Simulation summary

Within PBEsol, the band of the bend of OH bonded to In (mixed with the torsion of OH bonded to Si; Si-O stretch of OH bonded to In and Si; 2 modes per cell) at the reacting site before the step In-O-H* + HfCl4 → In-O-HfCl3* + HCl (earlier: InMe3 binds at O-H and loses Me as CH4, then H2O replaces the grafted group's Me with OH, releasing CH4 (twice)) on α-cristobalite SiO₂(101) surface with 4.9 single silanol groups per nm² (in-plane cell area of 1.6 nm²) (remark: not checked against measurements; rough, from few k-points) is found to have an infrared band strength per cell, summed over the two in-plane axes of 150 km/mol.